Compound, Symmetry, Case, Theory, Remark, Result
NiPt₂Zn, P4/mmm, -, v2-sregTM, "doubtful: the cells may be in different spin or electronic states, so their differences needn't come from the stated change", electronic DOS in a window of about ±0.4 eV centered on the Fermi energy 0.919 states/eV per atom
Co₂HfSiGe, I4mm, 1 + 1 superlattice, BEEF-vdW, -, E_f -0.54 eV per atom
Ta₅Ru, C2/m, -, SCAN, doubtful: it includes the strain energy of another functional's geometry, E_f -0.22 eV per atom
ZrSeHI, -, 2D slab, HSEsol, doubtful, EA 2.42 eV
NiAs-type scandium monotelluride, P6₃/mmc, -, r2SCAN, -, E_f -1.35 eV per atom
IrCo₂Ni₂, P4/m, 1 + 1 superlattice, SevenNet-l3i5 (machine-learned potential), -, cell volume per atom 11.5 Å3/atom
LiTaO2, P63/mmc, -, PBEsol, -, orientationally averaged effective hole mass (harmonic average) 0.649 m₀; Hill-averaged shear modulus GH 115.4 GPa; E_VRH 283.2 GPa; single-crystal elastic constant C11 478.7 GPa; single-crystal elastic constant C12 119.3 GPa; single-crystal elastic constant C13 48.85 GPa
Pd₃Pt₃Cu₄, P2/c, 2 + 2 superlattice, EAM (force field), -, cell volume per atom 13.7 Å3/atom
TiWSi₂O₈, Imm2, 1 + 1 superlattice, HSE06, -, maximum spin magnetic moment on a single atom 0.009 μ_B
Hf₄InGaC₂, P3̄m1, 3 + 3 superlattice, PBEsol, -, cell volume per atom 16.5 Å3/atom
CoNi, P4/nmm, 2 + 2 superlattice, PBEsol, -, ρ 9.439 g/cm^3; mean NN distance 2.439 Å; length of lattice vector a 2.439 Å; lattice parameter c 6.958 Å; mean interatomic distance between nickel and its 12 nearest neighbouring atoms 2.451 Å; mean interatomic distance between cobalt and its 12 nearest neighbouring atoms 2.441 Å
Ir₂SiGeP₂, Pm, 1 + 1 superlattice, r2SCAN, -, cell volume per atom 15.6 Å3/atom